First-principles data

Calculations on Rb2AlH2F3 (space group No. 65) with r²SCAN yield an electron occupation of the 4p subshell per rubidium atom of 6.0, a Rb 4p-band center vs. VBM (occupied states) of -9.33 eV, an electron occupation of the 3p subshell per aluminum atom of 1.0, an Al 3p-band center vs. VBM (occupied states) of -2.94 eV, an electron occupation of the 1s subshell per hydrogen atom of 1.4 and a H 1s-band center vs. VBM (occupied states) of -0.59 eV.

Calculations on BaYZn2Ge2 (space group No. 194) with r²SCAN yield an electron occupation of the 4s subshell per germanium atom of 1.6, an occupied Ge 4s band center relative to the Fermi level of -8.81 eV, an electron occupation of the 4p subshell per germanium atom of 3.9 and an occupied Ge 4p band center relative to the Fermi level of -2.52 eV.

With r²SCAN, we obtain for BaRhPdSn2 (space group P4/nmm) an electron occupation of the 5s subshell per tin atom of 1.5, an occupied Sn 5s band center relative to the Fermi level of -7.42 eV, an electron occupation of the 5p subshell per tin atom of 2.9 and an occupied Sn 5p band center relative to the Fermi level of -2.75 eV.

With r²SCAN, we obtain for Ag2As3 (space group C2/m) an electron occupation of the 4d subshell per silver atom of 9.8, an Ag 4d-band center vs. VBM (occupied states) of -4.20 eV, an electron occupation of the 4s subshell per arsenic atom of 1.7, an As 4s-band center vs. VBM (occupied states) of -11.05 eV, an electron occupation of the 4p subshell per arsenic atom of 3.5 and an As 4p-band center vs. VBM (occupied states) of -3.37 eV.

With r²SCAN, we obtain for Ca2Ir2Pt (space group No. 71) an electron occupation of the 5d subshell per iridium atom of 8.2, an occupied Ir 5d band center relative to the Fermi level of -2.86 eV, an electron occupation of the 5d subshell per platinum atom of 9.2 and an occupied Pt 5d band center relative to the Fermi level of -3.19 eV.

With r²SCAN, we obtain for LiSrPd (space group No. 129) an electron occupation of the 4d subshell per palladium atom of 9.8 and an occupied Pd 4d band center relative to the Fermi level of -2.58 eV.

Calculations on C24H24FeN6O2S2 (space group No. 2) with r²SCAN+rVV10 yield an electron occupation of the 2p subshell per carbon atom of 2.5, a C 2p-band center vs. VBM (occupied states) of -6.62 eV, an electron occupation of the 2p subshell per oxygen atom of 4.6, an O 2p-band center vs. VBM (occupied states) of -6.17 eV, an electron occupation of the 3p subshell per sulfur atom of 4.3 and a S 3p-band center vs. VBM (occupied states) of -3.57 eV.

With r²SCAN, we obtain for Sr3Ag4Sn4 (space group No. 71) an electron occupation of the 4d subshell per silver atom of 9.8, an occupied Ag 4d band center relative to the Fermi level of -5.00 eV, an electron occupation of the 5s subshell per tin atom of 1.6, an occupied Sn 5s band center relative to the Fermi level of -7.34 eV, an electron occupation of the 5p subshell per tin atom of 3.6 and an occupied Sn 5p band center relative to the Fermi level of -2.02 eV.